r²SCAN gives YMn2GeC (Cmcm) (spins ferromagnetic) a net magnetic moment μ of 0.72 Bohr magnetons per atom. PBE+U predicts that La3CoPbO8 (Cmcm) has a net magnetic moment μ of 0.00 Bohr magnetons per atom. PBE gives ordered Ba0.5Ca0.5RuO3 (Imm2) (on the lattice of BaSrRu2O6) a net magnetic moment μ of 0.39 Bohr magnetons per atom. PBEsol gives LiNiO2 (R-3m) (at 10 GPa) a net magnetic moment μ of 0.25 Bohr magnetons per atom. PBEsol predicts that Fe3PtNi4 (R-3m) (+1.5% biaxial strain in the (0001) plane) has a net magnetic moment μ of 1.37 Bohr magnetons per atom. r2SCAN+rVV10 gives ZnCdCuO3 (P4mm) a net magnetic moment μ of 0.03 Bohr magnetons per atom. PBE gives TiMn6P4 (P-6m2) a net magnetic moment μ of 0.66 Bohr magnetons per atom. PBE predicts that Sr2MgReO6 (Fm-3m) (+2.25% shear strain between [001] and [110]) has a net magnetic moment μ of 0.10 Bohr magnetons per atom. PBEsol gives rock-salt CrN (Fm-3m) (remark: not the ground state) a net magnetic moment μ of 1.16 Bohr magnetons per atom. vdW-DF-cx predicts that Mn3AgN (P-4m2) (+2% biaxial strain in the (001) plane) has a net magnetic moment μ of 0.00 Bohr magnetons per atom. PBE gives LiNiGa2 (Fm-3m) (on the lattice of LiPtGa2) a net magnetic moment μ of 0.00 Bohr magnetons per atom. LDA gives KCrF3 (Pm-3m) a net magnetic moment μ of 0.80 Bohr magnetons per atom.